LDA run on orthorhombic perovskite lanthanum yttrium oxide, Y-site Ba, dopant: Ba, 25% finished: net spin magnetic moment per cell = 1 Bohr magnetons, maximum local spin moment = 0.286 Bohr magnetons
PBEsol run on MoO3-II (P21/m), Au substituting for Mo, 1 in 8 finished: net spin magnetic moment per cell = 1 Bohr magnetons, maximum local spin moment = 0.908 Bohr magnetons
LDA run on Cs3RbCu2P2 (Pm), neutral Rb vacancy, 32-atom cell (remark: doubtful: the moment doesn't fit the electron count, so bands are partly filled on this k-mesh) finished: net spin magnetic moment per cell = 0.739 Bohr magnetons, maximum local spin moment = 0.030 Bohr magnetons
PBEsol run on ordered ZnSe₀.₃₇₅Te₀.₆₂₅ (#156), Te-site Sb (site 5 of 5), 1 out of 15 (remark: doubtful) finished: net spin magnetic moment per cell = 0.335 Bohr magnetons, maximum local spin moment = 0.058 Bohr magnetons
PBEsol run on B₂BaO₆Pb (#148), O-site N, 1 out of 24 finished: net spin magnetic moment per cell = 1 Bohr magnetons, maximum local spin moment = 0.475 Bohr magnetons
PBEsol run on Br₂CsFSn (#2), neutral Cs vacancy, 30-atom simulation cell (remark: doubtful: it relaxed to a cell whose proportions differ from the given one's by over 8%) finished: net spin magnetic moment per cell = 1 Bohr magnetons, maximum local spin moment = 0.132 Bohr magnetons
PBEsol run on akimotoite (magnesium metasilicate) (#148), Si-site Ag, 1 out of 8 finished: net spin magnetic moment per cell = 1 Bohr magnetons, maximum local spin moment = 0.347 Bohr magnetons
r2SCAN run on Cr₂FeKO₈ (#12), neutral interstitial Cr, 36-atom simulation cell (remark: not the ground state) finished: net spin magnetic moment per cell = 17 Bohr magnetons, maximum local spin moment = 3.841 Bohr magnetons
PBEsol+D3(BJ) run on In₅KS₈ (#12), neutral In vacancy (site 3 of 3), 28-atom simulation cell finished: net spin magnetic moment per cell = 1 Bohr magnetons
r2SCAN run on CrIn₂MnO₆ (#1), neutral O vacancy (site 1 of 6), 30-atom simulation cell finished: net spin magnetic moment per cell = 21 Bohr magnetons, maximum local spin moment = 3.797 Bohr magnetons
PBEsol run on CdMg₃O₇Zn₃ (#160), neutral Zn vacancy (site 3 of 3), 42-atom simulation cell (remark: doubtful: the moment doesn't fit the electron count, so bands are partly filled on this k-mesh) finished: net spin magnetic moment per cell = 1.75 Bohr magnetons, maximum local spin moment = 0.324 Bohr magnetons
r2SCAN run on BaNiO₂ (#63), Ni-site Rh, 1 out of 8 finished: net spin magnetic moment per cell = 1 Bohr magnetons, maximum local spin moment = 0.383 Bohr magnetons
TM run on Zr2TiSiO8 (Cmm2), Bi substituting for Zr (site 1 of 2), 1 in 8 finished: net spin magnetic moment per cell = 1 Bohr magnetons, maximum local spin moment = 0.198 Bohr magnetons
PBEsol run on 2H-CuO₂Sc (#194), Sc-site Fe, 1 out of 8 finished: net spin magnetic moment per cell = 5 Bohr magnetons, maximum local spin moment = 3.858 Bohr magnetons
r2SCAN-L run on inverse spinel magnesium indium oxide (#74), Mg-site Cu, 1 out of 4 finished: net spin magnetic moment per cell = 1.051 Bohr magnetons, maximum local spin moment = 0.657 Bohr magnetons
PBEsol run on CrCu₂S₄, neutral Cu vacancy in a sheet, 28-atom simulation cell (remark: doubtful) finished: net spin magnetic moment per cell = 0.498 Bohr magnetons, maximum local spin moment = 0.054 Bohr magnetons
PBEsol run on Ga2Al5As2Sb5 (R3m), neutral Al-on-Sb antisite (site 2 of 5), 42-atom cell (remark: doubtful: it relaxed to a cell whose proportions differ from the given one's by over 8%) finished: net spin magnetic moment per cell = 0.691 Bohr magnetons, maximum local spin moment = 0.103 Bohr magnetons
r2SCAN run on ordered GaSe₀.₅S₀.₅, neutral antisite Se on the Ga sublattice (next to 1 Ga, 1 S and 2 Se) in a sheet, 32-atom simulation cell finished: net spin magnetic moment per cell = 1 Bohr magnetons, maximum local spin moment = 0.386 Bohr magnetons
PBEsol run on CaCsF₂H (#123), Ca-site Bi, 1 out of 6 finished: net spin magnetic moment per cell = 1 Bohr magnetons, maximum local spin moment = 0.171 Bohr magnetons
PBEsol run on Gd₂S₅Sn (#55), Gd-site Hf, 1 out of 8 (remark: doubtful) finished: net spin magnetic moment per cell = 48.73 Bohr magnetons, maximum local spin moment = 6.918 Bohr magnetons
rev-vdW-DF2 run on bromine monochloride (#63), neutral H interstitial defect, 32-atom simulation cell finished: net spin magnetic moment per cell = 1 Bohr magnetons, maximum local spin moment = 0.216 Bohr magnetons
PBEsol run on Mg3Cd2Zn3O8 (P3m1), neutral Zn vacancy (site 2 of 3), 48-atom cell (remark: doubtful: the moment doesn't fit the electron count, so bands are partly filled on this k-mesh) finished: net spin magnetic moment per cell = 1.681 Bohr magnetons, maximum local spin moment = 0.322 Bohr magnetons
rVV10 run on Mg2Al2Se3Te2 (P-3m1), neutral Al-on-Mg antisite, 36-atom cell (remark: doubtful) finished: net spin magnetic moment per cell = 0.108 Bohr magnetons, maximum local spin moment = 0.026 Bohr magnetons
revTPSS run on sodium chloride (#71), Cl-site Te, biaxial ε_∥ = +0.75% on (110), doping level 1/16 finished: net spin magnetic moment per cell = 1 Bohr magnetons, maximum local spin moment = 0.437 Bohr magnetons